crystal & system & method & remark & s-channel spin population in the atom's projector augmented-wave sphere [electrons] & spin-up minus spin-down p occupancy of the atom's PAW sphere [electrons] & net spin of d character in the atom's projector augmented-wave sphere [electrons] \\
\hline
amorphous InGaZnO4 of low density (5.53 g/cm³) & In atom (neighbours O at 2.12, 2.15 and 2.17 Å; H at 1.78 Å; nearest metal Ga at 3.34 Å; 1.78 Å from the defect) at an O vacancy holding one H (charge 0; as H on metal; the missing O was bonded to 4 In; nearest metals In at 2.1 Å, In at 2.2 Å, In at 2.6 Å, In at 2.7 Å and Ga at 3.6 Å) & r²SCAN & a learned potential made the glass; this form is never the stable one in HSE06 & 0.022 & 0.061 & 0.008 \\